Simulation summary

Formula	Symmetry	Functional	Remark	Result
Al8Mn5	I-43m, no. 217	r²SCAN	-	maximum atomic magnetic moment μ_max 3.21 Bohr magnetons; spontaneous magnetization 0.00 T; magnitude of the spin polarization at the Fermi level 0.00 %; energy gain of the FM state over the most stable alternative spin configuration -56 meV per magnetic atom
Mn2MoO6	Pbcn	r2SCAN+U	-	maximum atomic magnetic moment μ_max 4.05 Bohr magnetons; spontaneous magnetization 0.98 T; energy gain of the FM state over the most stable alternative spin configuration 3 meV per magnetic atom
Co3MnF12	P-1	r2SCAN+U	-	maximum atomic magnetic moment μ_max 3.11 Bohr magnetons; spontaneous magnetization 0.37 T; energy gain of the FM state over the most stable alternative spin configuration -56 meV per magnetic atom
Cr3PtCuTe4	P3m1, no. 156	r²SCAN	the magnetic order is undecided	maximum atomic magnetic moment μ_max 3.27 Bohr magnetons; spontaneous magnetization 0.21 T; magnitude of the spin polarization at the Fermi level 45 %; energy gain of the FM state over the most stable alternative spin configuration -379.7 meV per magnetic atom
Cu3FeGaRh3O9	P3m1	r2SCAN+U	-	maximum atomic magnetic moment μ_max 4.03 Bohr magnetons; energy gain of the FM state over the most stable alternative spin configuration -8 meV per magnetic atom
FeMoSi	Ama2, no. 40	r²SCAN	-	maximum atomic magnetic moment μ_max 1.70 Bohr magnetons; spontaneous magnetization 0.00 T; magnitude of the spin polarization at the Fermi level 0.00 %; energy gain of the FM state over the most stable alternative spin configuration -7.4 meV per magnetic atom
SrBa3O3	P4/nmm, no. 129	r²SCAN	the magnetic order is undecided	maximum atomic magnetic moment μ_max 0.07 Bohr magnetons; spontaneous magnetization 0.01 T; magnitude of the spin polarization at the Fermi level 0.00 %
Co3Th	Cmcm, no. 63	r²SCAN	-	maximum atomic magnetic moment μ_max 1.81 Bohr magnetons; spontaneous magnetization 0.00 T; magnitude of the spin polarization at the Fermi level 0.00 %
Ga2V5P	I4/mcm, no. 140	r²SCAN	the magnetic order is undecided	maximum atomic magnetic moment μ_max 0.44 Bohr magnetons; spontaneous magnetization 0.00 T; magnitude of the spin polarization at the Fermi level 0.00 %; energy gain of the FM state over the most stable alternative spin configuration -1 meV per magnetic atom
Cu2Mn5LiKAs5	P4/nmm, no. 129	r²SCAN	-	maximum atomic magnetic moment μ_max 3.89 Bohr magnetons; spontaneous magnetization 0.00 T; magnitude of the spin polarization at the Fermi level 0.00 %; energy gain of the FM state over the most stable alternative spin configuration -331 meV per magnetic atom
Mn2BaN2	Pnma, no. 62	r²SCAN	-	maximum atomic magnetic moment μ_max 3.38 Bohr magnetons; spontaneous magnetization 0.00 T; energy gain of the FM state over the most stable alternative spin configuration -351 meV per magnetic atom
TcFe2O5	P-3c1, no. 165	HSE	-	maximum atomic magnetic moment μ_max 3.93 Bohr magnetons; spontaneous magnetization 0.00 T; energy gain of the FM state over the most stable alternative spin configuration -219 meV per magnetic atom
Rh2Fe4ThY2Ge2Si4	I4/mmm, no. 139	r²SCAN	-	maximum atomic magnetic moment μ_max 2.73 Bohr magnetons; spontaneous magnetization 0.49 T; magnitude of the spin polarization at the Fermi level 5 %; energy gain of the FM state over the most stable alternative spin configuration 5.2 meV per magnetic atom
Ca4C3	P2/m, no. 10	r²SCAN	-	maximum atomic magnetic moment μ_max 0.03 Bohr magnetons; spontaneous magnetization 0.02 T; magnitude of the spin polarization at the Fermi level 21 %
SnInV4Ta2	P4/mmm, no. 123	r²SCAN	-	maximum atomic magnetic moment μ_max 2.03 Bohr magnetons; spontaneous magnetization 0.00 T; magnitude of the spin polarization at the Fermi level 0.00 %; energy gain of the FM state over the most stable alternative spin configuration -280 meV per magnetic atom
Mg3MnScN4	P21/c	r²SCAN	-	maximum atomic magnetic moment μ_max 2.90 Bohr magnetons; spontaneous magnetization 0.00 T; energy gain of the FM state over the most stable alternative spin configuration -177 meV per magnetic atom
TiAlN	P63/mmc, no. 194	r²SCAN	the magnetic order is undecided	maximum atomic magnetic moment μ_max 0.22 Bohr magnetons; spontaneous magnetization 0.13 T; magnitude of the spin polarization at the Fermi level 25 %; energy gain of the FM state over the most stable alternative spin configuration 3 meV per magnetic atom
NbNiSi	Cmcm	r²SCAN	the magnetic order is undecided	maximum atomic magnetic moment μ_max 0.20 Bohr magnetons; spontaneous magnetization 0.00 T; magnitude of the spin polarization at the Fermi level 0.00 %; energy gain of the FM state over the most stable alternative spin configuration -1 meV per magnetic atom
Cr5La5O14	C2/c, no. 15	HSE	-	maximum atomic magnetic moment μ_max 2.67 Bohr magnetons; spontaneous magnetization 0.00 T; energy gain of the FM state over the most stable alternative spin configuration -149 meV per magnetic atom
V3(PO4)2	C2/m	r2SCAN+U	-	maximum atomic magnetic moment μ_max 2.21 Bohr magnetons; spontaneous magnetization 0.00 T; energy gain of the FM state over the most stable alternative spin configuration -231.8 meV per magnetic atom
Mn2MgTe3	I4/mmm, no. 139	r2SCAN+rVV10	-	maximum atomic magnetic moment μ_max 4.06 Bohr magnetons; spontaneous magnetization 0.00 T; energy gain of the FM state over the most stable alternative spin configuration -447 meV per magnetic atom
NiK2N2H2	C2/m, no. 12	r2SCAN+rVV10	-	maximum atomic magnetic moment μ_max 1.16 Bohr magnetons; spontaneous magnetization 0.00 T; energy gain of the FM state over the most stable alternative spin configuration -10 meV per magnetic atom
Ta2VBi	P42/mmc	r2SCAN+rVV10	-	maximum atomic magnetic moment μ_max 1.13 Bohr magnetons; spontaneous magnetization 0.00 T; magnitude of the spin polarization at the Fermi level 0.00 %; energy gain of the FM state over the most stable alternative spin configuration -28 meV per magnetic atom
SrLaCrTcO6	P21	HSE	-	maximum atomic magnetic moment μ_max 2.38 Bohr magnetons; spontaneous magnetization 0.00 T; energy gain of the FM state over the most stable alternative spin configuration -148 meV per magnetic atom
Cu3SF	P1, no. 1	r2SCAN+rVV10	-	maximum atomic magnetic moment μ_max 0.74 Bohr magnetons; spontaneous magnetization 0.00 T; magnitude of the spin polarization at the Fermi level 0.00 %; energy gain of the FM state over the most stable alternative spin configuration -11 meV per magnetic atom
NiFeHfO5	Cmc21	r2SCAN+U	-	maximum atomic magnetic moment μ_max 3.85 Bohr magnetons; spontaneous magnetization 0.00 T; energy gain of the FM state over the most stable alternative spin configuration -31 meV per magnetic atom
Na3RuO4	P2/c	r²SCAN	-	maximum atomic magnetic moment μ_max 1.45 Bohr magnetons; spontaneous magnetization 0.00 T; energy gain of the FM state over the most stable alternative spin configuration -64.1 meV per magnetic atom
ZrNiF7	P21/c, no. 14	r2SCAN+U+rVV10	the magnetic order is undecided	maximum atomic magnetic moment μ_max 0.95 Bohr magnetons; spontaneous magnetization 0.11 T; energy gain of the FM state over the most stable alternative spin configuration 0.0 meV per magnetic atom
Mn4Si2B	I4/mmm, no. 139	r²SCAN	-	maximum atomic magnetic moment μ_max 3.44 Bohr magnetons; spontaneous magnetization 0.00 T; magnitude of the spin polarization at the Fermi level 0.00 %; energy gain of the FM state over the most stable alternative spin configuration -93 meV per magnetic atom
RuSbTe4	P63/mmc, no. 194	r2SCAN+rVV10	the magnetic order is undecided	maximum atomic magnetic moment μ_max 0.30 Bohr magnetons; spontaneous magnetization 0.03 T; magnitude of the spin polarization at the Fermi level 19 %; energy gain of the FM state over the most stable alternative spin configuration 3 meV per magnetic atom
V2ZrO6	Pbcn, no. 60	r2SCAN+U	-	maximum atomic magnetic moment μ_max 0.78 Bohr magnetons; spontaneous magnetization 0.25 T; energy gain of the FM state over the most stable alternative spin configuration 1 meV per magnetic atom
Hg5Pd6Ni	P4/nmm, no. 129	r²SCAN	the magnetic order is undecided	maximum atomic magnetic moment μ_max 0.86 Bohr magnetons; spontaneous magnetization 0.05 T; magnitude of the spin polarization at the Fermi level 28 %; energy gain of the FM state over the most stable alternative spin configuration 0.0 meV per magnetic atom